Zr at the (11-23)[1-100] symmetric tilt grain boundary of hcp Ru (area per solute atom of 0.83 nm²) was studied in GGA-PBEsol (remark: the same calculation in r2SCAN missed its lab check), where its segregation energy at the preferred site with respect to the substitutional position in bulk Ru (negative = exothermic) equals -1.66 eV.